Simulation summary

ZrNbRu₂ (Fm3̄m) by r²SCAN -> mean atomic volume 16.5 Å³/atom